First-principles data

We ran DFT (r2SCAN) on an H atom (of a hydroxyl; nearest O at 0.977 and 1.86 Å; its O has Zn at 2.04 Å (which has 3 O), Ga at 2.06 Å (5 O), Ga at 2.20 Å (5 O)) at interstitial H (charge -1; as a hydroxyl; nearest metals Ga at 2.2 Å, Zn at 2.4 Å, Ga at 2.4 Å, In at 2.9 Å and Ga at 3.0 Å) in amorphous form of InGaZnO4 (remark: such values missed their lab check, which had only other elements; a learned potential made the glass; metals trap two of the electrons, and in HSE06 such forms are almost never as stable as charge +1; includes a lasting rearrangement of the glass) and found that its nuclear quadrupole coupling constant C_Q of ²H is 0.255 MHz and its asymmetry parameter η of the electric field gradient tensor is 0.03.